According to LDA, a vanadium-for-Nb substitution in high-temperature tetragonal niobium oxide phosphate (1 in every 4 substituted) (remark: doubtful: it includes the strain energy of another functional's geometry) has an energy of substitution of 2.30 eV.

At the PBEsol level, Hf substituting for Ti in Ti2WRu6Al3 in P-3m1 (1 in 6) shows an energy of substitution of 0.22 eV.

According to MACE-MPA-0 (machine-learned potential), a Cl-for-Se substitution (site 2 of 4) in monoclinic hafnium zirconium tin selenide (Hf₂ZrSnSe₈) in P2/m, No. 10 (1 in every 16 substituted) (remark: doubtful: it includes the strain energy of another functional's geometry) has an energy of substitution of -1.35 eV.

According to PET-OMAD-S (machine-learned potential), a Bi-for-Ge substitution in chalcopyrite zinc germanium arsenide (1 in every 8 substituted) has an energy of substitution of 1.12 eV.

According to HSE06, a Ru-for-Fe substitution (site 3 of 3) in rhombohedral intermetallic W₂Fe₃Al₂ in R3m, No. 160 (1 in every 12 substituted) (remark: doubtful: it includes the strain energy of another functional's geometry) has an energy of substitution of -1.29 eV.

According to r²SCAN+rVV10, a Pb-for-Ga substitution in tetragonal palladium gallium arsenide (Pd₇GaAs₂) in I4/mmm, No. 139 (1 in every 5 substituted) has an energy of substitution of 0.84 eV.

According to PBEsol, Co substituting for Ca in cubic CaSiO3 perovskite in Pm-3m (1 in 7) (remark: doubtful: the cell's symmetry or starting geometry may have kept it from a lower structure) has an energy of substitution of 7.73 eV.

At the r²SCAN+rVV10 level, a Co-for-Pd substitution in L12 TiPd₃ in Pm3̄m, No. 221 (1 in every 24 substituted) shows an energy of substitution of 0.87 eV.

According to MS-PBEl, W substituting for Ti in B11 TiAg in P4/nmm (1 in 16) (remark: doubtful: it includes the strain energy of another functional's geometry) has an energy of substitution of 1.24 eV.

According to PBEsol, Al substituting for Co in Zr4CoP in P4/mcc (1 in 4) has an energy of substitution of -0.01 eV.

At the PBEsol level, Se substituting for S (next to 3 Hf and 3 Sc) in Sc3HfC2S2 in P3m1 (1 in 8) shows an energy of substitution of 0.80 eV.

At the r2SCAN level, a Se-for-As substitution (site 3 of 3) in monoclinic Al₇N₂As₅ in Cm, No. 8 (1 in every 10 substituted) shows an energy of substitution of -0.20 eV.

At the LDA level, an In-for-Y substitution in rhombohedral yttrium bismuth oxide (Y₃BiO₆) in R3̄, No. 148 (1 in every 12 substituted) (remark: doubtful: it includes the strain energy of another functional's geometry) shows an energy of substitution of 5.62 eV.

At the AM05 level, Si substituting for P (next to 4 Ga) in Ga4Al2N3P3 in P2 (1 in 6) (remark: doubtful: it includes the strain energy of another functional's geometry) shows an energy of substitution of 1.95 eV.

According to PBEsol, Li substituting for Ti (12-fold site) in Ti5Se4 in I4/m (1 in 15) has an energy of substitution of 0.76 eV.

According to PBEsol, Au substituting for Ag (next to 3 Ga and 6 Sc) in ScAgGa in P31m (1 in 9) has an energy of substitution of -1.09 eV.